Simulation summary

pristine molybdenum (110) substrate, Cl atom (bonded to 3 Mo of the surface) of the adsorbed product of the step TiCl4 → TiCl3* + Cl*, coverage 0.89 × 10¹⁴ cm⁻² by r2SCAN+rVV10 (remark: the product may have lower forms) => distance from Cl to the nearest surface Mo atom 2.51 Å, longest adsorbate–surface Cl–Mo bond 2.58 Å, height h above the top non-H atom of the adsorbate-free slab 2.0 Å